DFT results

According to GGA-PBEsol, the (100) face of WIrO4 in #65 (t_film = 13.1 Å) has a surface energy σ of 1.8 J/m^2. At the GGA-PBE level, the (001) surface of FeNi2 in I4/mmm (15.9 Å film) shows a surface energy σ of 2.1 J/m^2.